Simulation summary

r²SCAN predicts that the recoil ejection of TiO from the surface of initially bare TiN(100), then modified (N replaced by O: 5.6 per nm²) (kick along the outward normal to the group TiO as a whole with ligands that it shared with its neighbours, which has 3 Ti-N, 1 Ti-O and 4 O-Ti bonds to the surface and whose Ti lies 0.27 Å below the highest atom, 0.71 nm² cell at 0 K) (remark: not checked against measurements) has a frozen-atom removal energy (to take neutral TiO far away with every atom frozen) of 11.72 eV.
RPBE on r2SCAN geometries gives the recoil ejection of SiF3 from the surface of Si(100)-(2×1):H surface (initially one H per dimer atom) with HF added at a coverage of 5.1 nm⁻² (center-of-mass impulse on SiF3 along the outward normal, with its Si atom 1.48 Å below the highest atom and 1 Si-Si bond to the substrate, cell area 1.18 nm², T = 0 K) (remark: the same calculation in r2SCAN missed its lab check on differences between elements' cohesive energies) a frozen-atom removal energy (to take neutral SiF3 far away with every atom frozen) of 2.82 eV.
r2SCAN+rVV10 on r2SCAN geometries predicts that the recoil ejection of CuH from the surface of H/Cu(111) at a coverage of 9.1 atoms/nm² (CuH with its shared ligands kicked outward normal to the surface, its Cu bonded to 9 surface Cu and 1 surface H atoms, its H atoms making 2 bonds to surface Cu, Cu 0.93 Å under the uppermost atom, 0.66 nm², 0 K) (remark: the same calculation in r2SCAN missed its lab check on differences between elements' cohesive energies) has a frozen-atom removal energy (to take neutral CuH far away with every atom frozen) of 5.31 eV.
r2SCAN+rVV10 on r2SCAN geometries gives the recoil ejection of HfCl3 from the surface of amorphous HfO2 with 6.7 OH per nm², then modified (added HCl: 5.0 per nm²) (kick along the outward normal to the group HfCl3 as a whole with ligands that it shared with its neighbours, which has 4 Hf-O and 1 Cl-Hf bonds to the surface and whose Hf lies 1.85 Å below the highest atom, 1.19 nm² cell at 0 K) (remark: not checked against measurements; a learned potential made the glass) a frozen-atom removal energy (to take neutral HfCl3 far away with every atom frozen) of 14.62 eV.